DFT results

Q: What does HSE06 hybrid DFT give for a (100)-oriented surface of Sc₅GeS₄ in I4/m (film 8.2 angstroms in thickness)?
A: The near-Fermi-level density of states (DOS, window half-width ≈ 0.2 eV) is 0.360 states/eV per atom.

Q: What does HSE06 hybrid DFT give for Gd₂CoAl₄Ge₂ in I4/mmm?
A: The near-Fermi-level density of states (DOS, window half-width ≈ 0.2 eV) is 0.199 states/eV per atom, the spin polarization near the Fermi level is -3.23 % and the largest on-site spin moment is 7.111 μB.

Q: What does HSE06 hybrid DFT give for the (110) surface of MgIr4 in I4/m (12.9 Å film)?
A: The near-Fermi-level density of states (DOS, window half-width ≈ 0.2 eV) is 0.536 states/eV per atom.

Task: estimate the HISS result for a (001)-oriented surface of Ru₂Co₃ in Immm (film 12.6 angstroms in thickness) (remark: doubtful: the run may have ended in a false, metastable or unconverged electronic or spin state).
Answer: near-Fermi-level density of states (DOS, window half-width ≈ 0.2 eV) 0.367 states/eV per atom and spin polarization near the Fermi level -18.64 %

Q: What does r2SCAN meta-GGA give for CaAg₂Sn in Pmmn (remark: doubtful: it relaxed to a cell whose proportions differ from the given one's by over 8%)?
A: The near-Fermi-level density of states (DOS, window half-width ≈ 0.2 eV) is 0.227 states/eV per atom.

Task: estimate the r2SCAN meta-GGA result for a (11-20) slab of BaSrCu₂Si₂ (≈8 Å thick, Ba → La substitution at the outermost Ba sites).
Answer: near-Fermi-level density of states (DOS, window half-width ≈ 0.2 eV) 0.728 states/eV per atom

Q: What does r2SCAN meta-GGA give for a (100)-oriented surface of Ni₃Cu in Imm2 (film 3.7 angstroms in thickness)?
A: The near-Fermi-level density of states (DOS, window half-width ≈ 0.2 eV) is 0.887 states/eV per atom and the largest on-site spin moment is 0.904 μB.

Task: estimate the optPBE-vdW result for V₅Cr₄Zn in P4/mmm.
Answer: near-Fermi-level density of states (DOS, window half-width ≈ 0.2 eV) 0.881 states/eV per atom